First-principles data

Q: What does DFT-LDA give for La₂SbSe [P4/mmm, #123]?
A: The elastic Debye temperature is 256.2 K.

Q: What does DFT (PBEsol) give for the Ba-Ca-Pt-Ga compound BaCaPtGa [R3m, #160]?
A: The volume is 31.9 Å³ per atom.